Q: What does rev-vdW-DF2 give for HCOOH adsorbed on Rh(111) precovered with 4.0 C per nm² (1.01 nm² cell)?
A: The net Bader charge on the adsorbate is 0.02 e, the work function change on adsorption is -0.70 eV and the highest harmonic wavenumber of the adsorbate is 3014 cm-1.

Q: What does HSE06 give for one C atom replacing Si in the vicinity of the SiO2/4H-SiC(1-100) interface (on the 4H-SiC side, 2.8 Å from interface 1, site with 4 C nearest neighbors) (remark: one site in one model; one charge is only metastable; not converged with the cell's size; this method missed its lab check; includes rebonding)?
A: The mass-weighted displacement ΔQ between the charge states (0/-2) is 6.4 amu^½ Å.

Q: What does r2SCAN+rVV10 give for a parallel bilayer of CdBr2 on InSe in AbbA AbC stacking (stacking sequence read from the bottom up, capital letters denote anions, lattice-matched by strain) (remark: not checked against measurements)?
A: The energy relative to AbbA BcA stacking is 70.47 meV per unit cell, the interlayer spacing between the facing atomic planes is 3.876 Å and the electrostatic potential step (vacuum above minus below) is 19.3 mV.

Task: estimate the r2SCAN+rVV10 result for Lu-substituted wurtzite AlN (16.7% cation-site substitution) ((0001)-oriented film at +1% biaxial strain, single Al40Lu8N48 special quasirandom structure).
Answer: volume per cation site 22.73 Å³, c/a ratio 1.545, mean internal parameter u 0.3904 and mean in-plane stress (positive if tensile) 3.6 GPa